Simulation summary

monoclinic zirconium oxide [#14], C incorporated on the O sublattice paired with Mg incorporated on the Zr sublattice, global-minimum configuration found for each charge state by DFT (r2SCAN) (remark: its two charges lie on unlike sites or axes; not checked against measurements) → transition level ε(+4/+2) measured from the VBM 1.77 eV, pressure derivative of the (+4/+2) level position above the valence-band maximum -32 meV/GPa, rate of change with pressure of E$_{C}$ − E$_{T}$ for the (+4/+2) level 32 meV/GPa